Simulation summary

| formula | symmetry | system | theory | remark | result |
|---|---|---|---|---|---|
| Ta₅W | C2/m, No. 12 | (001) slab | r2SCAN+rVV10 | - | surface energy 3.17 J/m² |
| BaPr₂NiO₅ | Immm, No. 71 | - | r2SCAN+U | - | bulk modulus 128 GPa |
| Sr₂Ca₂Sb₂O | I4/mmm, No. 139 | - | r2SCAN meta-GGA | - | calculated least direct gap 1.30 eV |
| Mg₈V₅O₁₆ | C2/m, No. 12 | - | HSE06 hybrid DFT | - | calculated band gap 1.08 eV |
| ordered Sc₀.₂₅Al₀.₇₅N | Cm, No. 8 | - | r2SCAN meta-GGA | - | density 3.33 g/cm³; energy above competing phases 157 meV/atom; cohesive energy 5.86 eV/atom |
| LaBi₃Te₆ | P2₁/m, No. 11 | - | r2SCAN+rVV10 | - | volume 35.8 Å³ per atom |
| LaGaSe₂ | Pm, No. 6 | (110) slab | r2SCAN+rVV10 | may be polar | surface energy 0.78 J/m² |
| Ca₂LaN | R3̄m, No. 166 | - | r2SCAN meta-GGA | - | formation energy -0.68 eV per atom |
| RaY₂NiO₅ | Immm, No. 71 | - | r2SCAN meta-GGA | - | magnetic moment 0.00 μB per atom |
| Sr2MnSi2O7 | P-421m | - | r2SCAN+U | - | largest atomic moment 4.05 μB; magnetisation 0.00 T; lead of parallel spins over the best other order -2 meV per magnetic atom |
| As₄Te₃ | R3̄m, No. 166 | - | r2SCAN+rVV10 | - | volume 25.7 Å³ per atom |
| LiZnInF6 | P321 | - | phonons at Γ and the response to a field (r2SCAN) | - | static permittivity, as AMSET was given it 7.6; polar phonon's effective energy 51 meV |